Simulation summary

[LDA] BaMoSe3 in P63/mmc (remark: doubtful: it includes the strain energy of another functional's geometry): ΔEf = -1.00 eV atom⁻¹